Task: estimate the GLLB-SC result for SnSi2O6 in C2 (at 16 gigapascals).
Answer: electron effective mass 0.48 m_e

Q: What does WC give for Ba3ZrTi2O9 in P4mm (at 15 gigapascals)?
A: The electron effective mass is 0.58 m_e.

Task: estimate the DFT-PBEsol result for ordered Ga0.5Al0.5Sb0.25As0.75 in R3m.
Answer: electron effective mass 0.04 m_e

Task: estimate the GLLB-SC result for tungsten disulfide in P6_3/mmc (-1.5% [1-100] uniaxial strain) (remark: doubtful).
Answer: electron effective mass 0.51 m_e